Simulation summary

* MgO (magnesium oxide) (Fm-3m, No. 225), Sc–vacancy defect pair (Sc_Mg–V_Mg), charge +1, spin 1, about C2v symmetry, nucleus: Mg with 6 O at 2.06 to 2.12 Å, 2.12 Å from the atom with the most spin: PBEsol on HSE06 geometries (remark: HSE06, which gave the structure, may spread the hole too far) CQ(²⁵Mg) -0.52 MHz, Voronoi spin population of the atom -0.006 electrons